DFT results

At the r2SCAN+rVV10 level, Co2B (101) with an Ir (110) overlayer shows an interface separation energy of 5.54 J/m^2, a minimum interfacial distance of 2.06 Å and a CPD of 0.491 eV.

According to r2SCAN+rVV10, Rb2S5 (001) with an InGaO3 (10-12) overlayer has an interface separation energy of 0.699 J/m^2, a minimum interfacial distance of 2.63 Å and an interface dipole barrier of 2.50 eV.

At the r2SCAN+rVV10 level, CaS (100) with a CaSe (100) overlayer, lattice match 2 shows an interface separation energy of 0.344 J/m^2, a minimum interfacial distance of 3.07 Å and an interface dipole barrier of 0.104 eV.

According to r2SCAN+rVV10, Ca (110) with a Ta2C (01-11) overlayer has an interface separation energy of 1.85 J/m^2, a minimum interfacial distance of 2.52 Å and a CPD of 1.63 eV.

According to r2SCAN+rVV10, P63mc CdS(10-10) on Pa-3 MgSe2(100) has an interface separation energy of 0.540 J/m^2, a minimum interfacial distance of 2.67 Å and an interface dipole barrier of 0.221 eV.

At the r2SCAN+rVV10 level, NiSi (111) with a Ti8C5 (01-12) overlayer shows an interface separation energy of 3.44 J/m^2, a minimum interfacial distance of 1.85 Å and a CPD of -0.852 eV.

At the r2SCAN+rVV10 level, ZnGeAs2 (110) with a CuGaSe2 (110) overlayer shows an interface separation energy of 1.38 J/m^2, a minimum interfacial distance of 2.34 Å and an interface dipole barrier of 0.00834 eV.

At the r2SCAN+rVV10 level, AgScSe2 (0001) with a MgBr2 (0001) overlayer, lattice match 2 shows an interface separation energy of 0.378 J/m^2, a minimum interfacial distance of 3.05 Å and an interface dipole barrier of -0.573 eV.

According to r2SCAN+rVV10, Fm-3m Pt(111) on P-62m CaAgP(10-10) (remark: this method failed a lab check: work of separation) has an interface separation energy of 3.00 J/m^2.

According to r2SCAN+rVV10, BAs (110) with a TiSb2 (110) overlayer (remark: this method failed a lab check: work of separation) has an interface separation energy of 1.60 J/m^2.

According to r2SCAN+rVV10, Ta2C (01-11) with a TaS2 (0001) overlayer, lattice match 2 has an interface separation energy of 2.12 J/m^2, a minimum interfacial distance of 2.45 Å and a CPD of 1.56 eV.

At the r2SCAN+rVV10 level, NaBr (100) with an Ag (100) overlayer (remark: this method failed a lab check: work of separation) shows an interface separation energy of 0.416 J/m^2.